DFT results

Crystal & System & Method & Remark & ¹⁷O C_Q [MHz] \\
\hline
amorphous InGaZnO4 of low density (5.53 g/cm³) & O atom (bonded to 2 Ga and 1 Zn; 3.76 Å from the defect) at an O vacancy (charge 0; the missing O was bonded to 1 Ga and 3 Zn; nearest metals Zn at 1.7 Å, Ga at 1.8 Å, Zn at 2.2 Å, Zn at 3.3 Å and Zn at 3.5 Å) & HSE06 on r2SCAN geometries & such values missed their lab check; a learned potential made the glass & 5.76 \\